Formula	System	Functional	Remark	Initial-state ΔBE(Zn 1s) vs. the Zn mean in the defect-free film [eV]	Zn 1s binding energy shift in the initial-state approximation, relative to the same atom without the defect [eV]
amorphous In-Zn-O with In:Zn = 1:2	Zn atom (bonded to 4 O; 3.38 Å from the defect) at interstitial H (charge -1; as a hydroxyl; nearest metals Zn at 2.3 Å, Zn at 2.5 Å, In at 2.6 Å, In at 2.6 Å and In at 2.8 Å)	r2SCAN	not checked against measurements; a learned potential made the glass; it may ionize in a larger cell; metals trap two of the electrons, and in HSE06 such forms are almost never as stable as charge +1; includes a lasting rearrangement of the glass; without the cell's charged background, about 0.2 eV higher per unit of positive charge; with the core hole its sign may differ	0.15	0.12